Within MACE-MPA-0+D3(BJ) (machine-learned potential), a 2D form of La₂GeI₂ [P3̄m1] (layer count 3) is found to have a cleavage energy of 0.30 J/m².

Within DFT (r2SCAN), TaNb₂Al [P4/mmm] is found to have a density of states within about 0.4 eV of the Fermi level of 0.655 states/eV per atom.

W(Mo) in ordered Ta₀.₅Nb₀.₅Mo [P4/mmm] (dopant: W, 25%) was studied in DFT-LDA, where its density of states within about 0.4 eV of the Fermi level equals 0.659 states/eV per atom.

The (010) surface plane of Zr₃Ru₂Si₄ [C2/m] (8.0 Å thick) was studied in hybrid DFT (HSE06) (remark: doubtful: it includes the strain energy of another functional's geometry), where its surface energy equals 2.24 J/m².

The (112̄0) surface plane of LiSn₃BiTe₅ [R3m] (4.4 Å thick) was studied in HSEsol, where its ionization energy equals 5.10 eV.

Ca3Ir2Ge4 [C2/m] was studied in vdW-DF3-opt2, where its density of states within about 0.2 eV of the Fermi level equals 0.428 states/eV per atom.

The (010) surface plane of NbCuSn [Pnma] (5.8 Å thick) was studied in DFT (r2SCAN), where its mean distance to the nearest neighbour equals 2.548 Å, its distance between the film's outermost nuclei equals 4.906 Å and its shortest distance between two atoms equals 2.451 Å.

Within DFT (r2SCAN), Al13Ge2P10Sb5 [P1] (close pair) is found to have a shortest distance between the two Ge atoms of 3.864 Å.

Within DFT (PBEsol), CaZnSi [P6₃/mmc] is found to have a density of states within about 0.4 eV of the Fermi level of 0.277 states/eV per atom.

Within DFT (PBEsol), the (001) surface plane of Fe₄Al₃ [I4/mmm] (9.8 Å thick) is found to have a surface energy of 1.25 J/m².

The (110) surface plane of NiSn₆Bi [C2/m] (17.1 Å thick) was studied in DFT (PBEsol), where its surface energy equals 0.58 J/m².

Within DFT (r2SCAN), Ge substituting for As in ScAsO3 [R3m] (1 in 7) is found to have a net spin moment of the cell of 1 μB.

Within hybrid DFT (HSE06), Ni(Co) in TaNbRu₅Co [P4/mmm] (1 in every 4 substituted) is found to have a density of states within about 0.4 eV of the Fermi level of 0.812 states/eV per atom.

Within r2SCAN+D3(BJ), the (110) surface plane of Sc₄GeO₈ [C2/m] (8.9 Å thick) is found to have an electron affinity of 1.58 eV.

Co₂AuSn₄ [R3̄m] was studied in hybrid DFT (HSE06), where its density of states within about 0.2 eV of the Fermi level equals 0.362 states/eV per atom.

The (001) surface plane of TaNi [P4/nmm] (5.8 Å thick) was studied in MACE-MPA-0 (machine-learned potential), where its surface energy equals 2.67 J/m².

Within evGW@r2SCAN, N(O) (next to 1 Ge, 1 Hf and 1 Si) in HfGeSi₂O₈ [Cmm2] (1 in every 16 substituted) is found to have a computed widest gap near the Fermi level of 3.321 eV and a computed gap between filled and empty levels of 3.321 eV.

The (101̄0) surface plane of alpha-UO₃ [P3̄m1] (13.0 Å thick) was studied in DFT (r2SCAN), where its surface energy equals 0.72 J/m².

Within DFT (r2SCAN), Sc₄AsSe₄ [I4/m] is found to have a formation energy of -1.82 eV per atom.

The (100) surface of Bi2CuO4 [I4/mmm] (7.8 Å film) was studied in hybrid DFT (HSE06) (remark: doubtful: it includes the strain energy of another functional's geometry), where its surface energy equals 0.52 J/m².

Within r2SCAN+SOC, VCo₃ [Pm3̄m] is found to have a density of states within about 0.4 eV of the Fermi level of 0.791 states/eV per atom.

Zn5S2SeTe2 [Cm] was studied in r2SCAN+rVV10, where its volume equals 23.2 Å³ per atom.

Cu₄In₄SeS₇ [Imm2] was studied in hybrid DFT (HSE06), where its median energy of the optical transitions equals 5.797 eV.

Within DFT (r2SCAN), Cu(Ag) (next to 10 Ag and 2 Sn) in Ag₅Sn [R32] (1 in every 20 substituted) is found to have a lattice constant a of 5.100 Å, a lattice constant c of 14.41 Å, a mean distance from the doped site to its 12 nearest neighbours of 2.899 Å and a change in volume per atom of -1.229 %.